Q: What does r2SCAN meta-GGA give for the point defect $\mathrm{Cr_{C}}$ in C in Fd$\bar{3}$m, No. 227 (net charge: -1, unpaired electrons: 1) (remark: rough, as its electronic state depends on the k-points)?
A: The Cr off-centering distance d$_{off}$ is 0.01 Å.